First-principles data

| formula | method | fraction of antisite defects at 1000 K (ML potential cluster expansion) [%] | cluster-expansion ordering energy based on a machine-learned interatomic potential [meV per atom] |
|---|---|---|---|
| CsCl-type OsTi | PET-MAD, in a cluster expansion on structures that the potential relaxed and DFT didn't | 0.0 | 493 |